Simulation summary

tetragonal Li₂MgTiO₄ (space group I4̄m2), (100) surface, thickness t = 6.0 Å / DFT-HSE06 / electron affinity 2.9 eV
Rb2AsOF5 (space group I4mm) / DFT-PBEsol / c33 26.64 GPa / c44 7.97 GPa / Poisson's ratio (Voigt–Reuss–Hill average) 0.310 / longitudinal wave velocity of the polycrystalline aggregate 2.740 km s⁻¹ / polycrystalline shear wave velocity 1.439 km s⁻¹ / ΘD (elastic) 184.4 K
orthorhombic TaTi₄Nb₄ (space group Fmm2) / MS-B86bl / mean density of states in a window of roughly ±0.4 eV centred on EF 1.556 states/eV per atom
cubic RhInBi (space group F4̄3m), (110) surface, thickness t = 16.0 Å / r2SCAN+SOC / mean density of states in a window of roughly ±0.2 eV centred on EF 0.474 states/eV per atom
cubic silver tetracyanoborate (AgBC₄N₄) (space group P4̄3m) / PBEsol+D3(BJ) / CBM effective mass 2.70 m_e
trigonal Nb₂W₂S₅Te₃ (space group P3m1), neutral S-on-Te antisite (S_Te) (site 2 of 3), 36-atom cell, μi = μi(pure element) / rVV10 / formation energy -1.6 eV
BaCoTe2O8 (space group C2/m), (100) surface, 8.5 Å film / mTASK (remark: doubtful) / electron affinity 4.8 eV
monoclinic Sc₂V₂O₇ (space group C2/m), S incorporated on the O sublattice (S_O) (2-fold site), dopant: S, 14.3% / PBEsol+DMFT / largest long-lived d-shell local moment in the paramagnetic state 0.824 μ_B / largest equal-time local magnetic moment of any d shell 1.684 μ_B
tetragonal Ti₃Fe₂Ga (space group P4/mmm), (110) surface, thickness t = 8.2 Å / mBEEF / mean density of states in a window of roughly ±0.2 eV centred on EF 0.602 states/eV per atom
monoclinic Hf₂CoAu (space group P2₁/m), (010) surface, thickness t = 6.2 Å / DFT-HSE06 / calculated bandgap 0.0 eV
Ca3LaNi8 (space group R3m), neutral Ni vacancy (site 1 of 4), 36-atom cell, from the pure elements / r2SCAN-L (remark: doubtful: it includes the strain energy of another functional's geometry) / formation energy 1.3 eV
monoclinic PtNi₃Ge₄ (space group Pm) / DFT-PBEsol / bulk modulus B 157 GPa
MnFeGa (space group I4mm), neutral Ga vacancy, 27-atom cell, from the pure elements / PET-OMat-S (machine-learned potential) / formation energy 1.6 eV
monoclinic Ga₃Al₅PAs₇ (space group Pm), neutral Al vacancy (V_Al) (site 2 of 5), 32-atom cell, μi = μi(pure element) / DFT-PBEsol / formation energy 4.2 eV
orthorhombic Co₃Si (space group Cmcm), (001) surface, thickness t = 7.3 Å / DFT-PBEsol / calculated bandgap 0.0 eV [expt.: bulk Co3Si (phase not stated): band gap 0 eV (metallic, no gap)]
monoclinic Hg₂ZnS₃ (space group C2), Cd incorporated on the Hg sublattice (Cd_Hg), 1 in every 8 substituted / DFT-r2SCAN / lattice parameter a 6.476 Å / unit cell dimension b 4.414 Å / unit cell dimension c 9.449 Å / average distance from the dopant site to its 2 nearest neighbors 2.439 Å / relative change in volume per atom -1.882 %